## Cu3Au-type Ni$_{3}$Pt, single strontium impurity atom
r2SCAN results
remark: it replaces Ni
solution enthalpy at the solid solubility limit: 4.71 eV
volume change of the host lattice: 17.4 Å³ per solute atom

## mercury(II) telluride (F$\bar{4}$3m), single palladium impurity atom
r2SCAN+rVV10 results
remark: it replaces Hg
solution enthalpy at the solid solubility limit: 1.20 eV
volume change of the host lattice: -21.1 Å³ per solute atom

## 211 MAX phase vanadium aluminium carbide, dilute F$_{C}$ center
r2SCAN results
solution enthalpy at the solid solubility limit: 4.11 eV
volume change of the host lattice: 1.2 Å³ per solute atom

## L12 Mn3Ge (Pm-3m), dilute Ag solute
r2SCAN results
remark: it replaces Mn
solution enthalpy at the solid solubility limit: 0.84 eV
volume change of the host lattice: 10.2 Å³ per solute atom